DFT results

[mBJ] Hf2SnSiO8 (Cmm2, #35), -0.75% biaxial strain in the (010) plane: directionally averaged hole effective mass (harmonic mean) = 2.485 m0
[GGA-PBEsol] TiSiC2 (P-4m2, #115): directionally averaged hole effective mass (harmonic mean) = 1.176 m0
[vdW-DF-cx] Pb2TiSnO6 (Pmm2, #25), +0.5% biaxial strain in the (010) plane: directionally averaged hole effective mass (harmonic mean) = 0.614 m0
[GGA-PBE] ScGa2AlO6 (Cm), at 2.5 GPa (remark: doubtful): directionally averaged hole effective mass (harmonic mean) = 2.488 m0
[GGA-PBEsol] ScAlO3 (R32, #155) (remark: doubtful): directionally averaged hole effective mass (harmonic mean) = 1.748 m0
[GGA-PBEsol] ZrTiO4 (Cm, #8): directionally averaged hole effective mass (harmonic mean) = 1.677 m0
[GGA-PBE] GdAlO3 (R-3c, #167), +3% uniaxial strain along [1-100], other dimensions held (remark: doubtful: the cells may differ in a second way, such as a distortion that only some of them made, so their differences needn't come from the stated change): directionally averaged hole effective mass (harmonic mean) = 0.960 m0, E_strained − E_unstrained = 9.035 meV per atom, σ (uniaxial, tension positive) = 9.463 GPa
[LDA] K2BiAsSnS6 (P3), +3% biaxial strain in the (0001) plane: directionally averaged hole effective mass (harmonic mean) = 0.858 m0, E_strained − E_unstrained = 11.26 meV per atom, average of the two in-plane principal stresses (tension taken as positive) = 2.409 GPa